First-principles data

We ran B3LYP-D4/C-PCM on TS1 for Si–N bond cleavage in Si(NH2)3-NHBH2 (SiBN cluster model) by aqueous HF2⁻ (3 further explicit waters, etchant at 1 mol/L, associative path; at this point: Si-F forms) and found that its interatomic distance r(Si-N) for the bond to the departing group is 1.760 Å, its imaginary frequency (absolute value) is 126 cm⁻¹, its incipient Si–F bond length is 2.463 Å and its entering group–reaction centre–leaving group angle is 175 °. We ran HISS on Ga on the N site in hexagonal gallium nitride (net spin moment: 0 μB for charge +4, 1 μB for charge +3) (remark: one charge is never the lowest (negative U); an unsure charge correction; such values missed their lab check) and found that its PL band width W(0 K) for electron capture by the +4 state is 0.41 eV and its emission FWHM at 0 K for hole capture in charge state +3 is 0.40 eV. When breakdown of CHCCHC already adsorbed on rhodium (111) into CCHC* and CH* is calculated with harmonic transition-state theory on optB88-vdW//rev-vdW-DF2 (remark: the same calculation in rev-vdW-DF2 missed its lab check on barriers; a much lower path may exist), the log₁₀ of the forward rate constant kf (s⁻¹) at 200 °C is -0.8, the log₁₀ of the forward rate constant kf (s⁻¹) at 300 °C is 1.6, the log₁₀ of the forward rate constant kf (s⁻¹) at 400 °C is 3.3 and the log10(k_rev/s⁻¹) at 300 °C, per site at unit coverages is 2.2. When a Zn atom (with a share of the trapped electrons; neighbours O at 1.91, 2.00 and 2.12 Å; nearest metal In at 2.63 Å; 4.03 Å from the defect) at interstitial H (charge -1; as a hydroxyl; nearest metals Zn at 2.4 Å, In at 2.7 Å, Ga at 3.0 Å, Zn at 3.4 Å and Zn at 4.0 Å) in underdense amorphous InGaZnO4 of density 4.75 g/cm³ is calculated with DFT-r2SCAN (remark: a learned potential made the glass; metals trap two of the electrons, and in HSE06 such forms are almost never as stable as charge +1; includes a lasting rearrangement of the glass), the number of s electrons gained within the atom's sphere on introducing the defect is 0.05. When the reaction La(PMe3)* + PMe3(g) → La(PMe3)2* at a top La atom (originally bonded to 8 Cl) on LaCl3 surface with (10-10) orientation (1.96 nm^2 surface supercell) is calculated with r2SCAN+rVV10 (remark: not checked against measurements; a state may be metastable), the reaction energy for uptake of the ligand is 0.16 eV. We ran DFT-PBEsol on AlN:Sc (41.7 cat%), layered hexagonal structure with the layers fixed flat (+1% biaxial strain relative to the wurtzite phase's (0001) plane, one Al28Sc20N48 SQS cell) (remark: not checked against measurements) and found that its total energy relative to the wurtzite-structure film is 71.5 meV per formula unit. When an O atom (bonded to 2 Ga and 1 Zn; 3.99 Å from the defect) at interstitial H (charge -1; as a hydroxyl; nearest metals Zn at 2.6 Å, In at 2.6 Å, In at 2.7 Å, Ga at 3.0 Å and Ga at 3.1 Å) in amorphous indium gallium zinc oxide with an atomic ratio of In:Ga:Zn = 1:3:2 is calculated with DFT-r2SCAN (remark: such values missed their lab check; a learned potential made the glass; metals trap two of the electrons, and in HSE06 such forms are almost never as stable as charge +1), the nuclear quadrupole coupling constant C_Q of ¹⁷O is 5.58 MHz and the quadrupole asymmetry parameter η is 0.47. When NiRhP (P-62m) (r2SCAN structure) is calculated with HSE06 + Boltzmann transport with a constant relaxation time (remark: the same calculation in r2SCAN missed its lab check on Hall coefficients for a constant mean free path; the mean Hall coefficient's sign depends on the scattering that is assumed), the weak-field ordinary Hall coefficient at 295 K with the magnetic field along the a axis is 1.39 ×10⁻¹⁰ m³/C, the low-field ordinary Hall coefficient RH at 295 K for B ∥ c is -6.63 ×10⁻¹⁰ m³/C and the directionally averaged low-field Hall coefficient R0 at T = 295 K is -1.28 ×10⁻¹⁰ m³/C.